HSE06 hybrid DFT gives a 1T-Li2NiO2(0001) slab (9.9 Å film) a calculated bandgap energy of 3.14 eV.
r²SCAN+rVV10 predicts that the (100) surface of Fe3Pt4Ni2 (C2/m) (11.8 Å film) (remark: doubtful: the result may have an error that comes from the set-up or the analysis) has a maximum atom-resolved spin moment of 3.388 μB.
MACE-MPA-0 (machine-learned potential) gives rhombohedral PbZrO3 (#161) an E_f of -2.60 eV atom⁻¹.
r2SCAN meta-GGA predicts that a monoclinic YSc5S6(010) slab (#12) (11.0 Å film) has a specific surface energy of 1.06 J m-2.
DFT (PBEsol) predicts that Sc3Ru3BP2 (P-62m) has a mean density of states in a window of roughly ±0.2 eV centred on E_F of 0.232 states/eV per atom, a G_VRH of 117.5 GPa, an E_Hill of 292.6 GPa, a C11 of 372.5 GPa, a C12 of 121.6 GPa and a C13 of 126.5 GPa.
rVV10 predicts that a substitutional S impurity at the Br site (S_Br) in triclinic PtCl2Br2 (#2) (1 in 14) has a cell parameter a of 3.759 Å, a b of 5.632 Å, a lattice parameter c of 5.803 Å, an average distance from the dopant site to its 2 nearest neighbors of 2.348 Å and a ΔV_atom/V_atom of -0.696 %.
DFT (PBEsol) predicts that a tetragonal KAuTe2(100) slab (#127) (8.0 Å film) has an ionization potential (IP) of 5.25 eV.
DFT (PBEsol) predicts that an orthorhombic SrAu2SnS4(100) slab (#23) (12.9 Å film) has an electron affinity χ of 4.35 eV.
DFT-LDA predicts that a tetragonal Ag4Al5(100) slab (#139) (8.6 Å film) has a work function φ of 4.38 eV.
MACE-MPA-0 (machine-learned potential) predicts that orthorhombic Ni5Si (#59) has a lowest q = 0 optical phonon frequency ν_opt (minus sign if imaginary) of 71.63 1/cm.
r2SCAN meta-GGA gives the (100) surface of CuInSn (P4/nmm) (6.7 Å film) a nearest-neighbor distance averaged over all atoms of 2.696 Å, a film thickness t from the outermost nuclear positions of 4.886 Å and a min. internuclear distance of 2.623 Å.
r2SCAN meta-GGA predicts that Ga substituting for Al (next to 9 Al and 3 Cr) in Cr5Al8 (R3m) (1 in 16) (remark: doubtful: it includes the strain energy of another functional's geometry) has a substitutional energy of 0.36 eV.
HISS gives monoclinic ordered Cd0.75Hg0.25S0.75Se0.25 (#8) a calculated largest spacing between adjacent energy levels near the Fermi level of 1.877 eV and a calculated HOMO-LUMO energy gap ΔE_HL of 1.877 eV.
DFT (PBEsol) predicts that a neutral B interstitial (B_i) in monoclinic La2Pd2Au3 (#12) (28-atom cell) has a mean density of states in a window of roughly ±0.4 eV centred on E_F of 0.520 states/eV per atom.
HSE06 hybrid DFT predicts that a substitutional Te impurity at the Mg site (Te_Mg) in orthorhombic MgAl2O4 (#63) (1 in 6) has a cell parameter a of 2.802 Å, a b of 9.199 Å, a lattice parameter c of 9.700 Å, an average distance from the dopant site to its 6 nearest neighbors of 2.383 Å and a ΔV_atom/V_atom of 5.226 %.
r2SCAN meta-GGA gives tetragonal V2CoGa (#123) a mean density of states in a window of roughly ±0.4 eV centred on E_F of 1.040 states/eV per atom.
r2SCAN meta-GGA gives a neutral K monovacancy (V_K) in rhombohedral KCu2BiCl6 (#148) (40-atom cell) a cell spin magnetic moment of 1 μB and a maximum atom-resolved spin moment of 0.116 μB.
AM05 gives a substitutional Bi impurity at the Ge site (Bi_Ge) (site 1 of 3) in monoclinic Ge5Si7 (#3) (1 in 10) (remark: doubtful: it includes the strain energy of another functional's geometry) a substitutional energy of 1.36 eV.
r²SCAN+SOC gives a tetragonal Pd3ZnIn2(101) slab (#123) (12.0 Å film) a mean density of states in a window of roughly ±0.2 eV centred on E_F of 0.358 states/eV per atom.
DFT (PBEsol) gives a neutral Al-on-Rh antisite in Ru2RhCoAl4 (R-3m) (32-atom cell, from the pure elements) a defect formation enthalpy ΔH_f of 1.62 eV.
DFT-LDA predicts that a beta-WB(100) slab (6.3 Å film) has a mean density of states in a window of roughly ±0.2 eV centred on E_F of 0.500 states/eV per atom.
HSE06 hybrid DFT predicts that Cd substituting for Pd in SrPdIn (Pnma) (1 in 8) (remark: doubtful: it includes the strain energy of another functional's geometry) has a substitutional energy of 1.12 eV.
evGW0@r²SCAN predicts that a substitutional Cl impurity at the Br site (Cl_Br) in tetragonal Tl5Te2Br (#140) (1 in 4) has a calculated largest spacing between adjacent energy levels near the Fermi level of 0.508 eV and a calculated HOMO-LUMO energy gap ΔE_HL of 0.508 eV.
DFT (PBEsol) predicts that a substitutional Y impurity at the Ta site (Y_Ta) in θ-TaN (#187) (1 in 18) has a substitutional energy of 1.61 eV.
HSE06 hybrid DFT gives BaCoS2O8 (C2/m) a reflectance at 589 nm of 5.058 %, a RI at 589 nm of 1.580, an extinction coefficient κ (λ = 589 nm) of 0.000, a RI at 193 nm of 1.711 and an extinction coefficient κ (λ = 193 nm) of 0.014.
HISS predicts that a tetragonal LaPt2Zn2(100) slab (#139) (4.0 Å film) has a work function φ of 3.74 eV.
SCAN+rVV10 gives the (001) surface of CaRhSn2 (Cmcm) (3.7 Å film) a work function φ of 4.37 eV.
When undoped Ta2O5 (phase not stated) is measured, the band gap is 3.9 eV. HSE06 hybrid DFT gives a substitutional Rh impurity at the Ta site (Rh_Ta) in orthorhombic Ta2O5 (#59) (12.5% Rh) a calculated largest spacing between adjacent energy levels near the Fermi level of 1.887 eV, a calculated HOMO-LUMO energy gap ΔE_HL of 1.887 eV, a cell spin magnetic moment of 2 μB and a maximum atom-resolved spin moment of 0.807 μB.
DFT (PBEsol) predicts that monoclinic Ba3ZnNi2O6 (#5) has a B_0 of 94 GPa.
r2SCAN meta-GGA gives a substitutional As impurity at the Si site (As_Si) (site 3 of 5) in monoclinic Si5C (#10) (1 in 20) a cell parameter a of 6.271 Å, a b of 3.617 Å, a lattice parameter c of 8.776 Å, an average distance from the dopant site to its 4 nearest neighbors of 2.392 Å and a ΔV_atom/V_atom of 0.326 %.
DFT (PBEsol) predicts that a neutral Sc monovacancy (V_Sc) in orthorhombic Sc2Te3 (#71) (45-atom cell, Te-rich) has a defect formation enthalpy ΔH_f of 1.54 eV.
HSE06+D3 predicts that FeNb2S6 (Cm) has a G_VRH of 24.09 GPa, an E_Hill of 61.34 GPa and a Poisson's ratio ν_H in the Hill approximation of 0.273.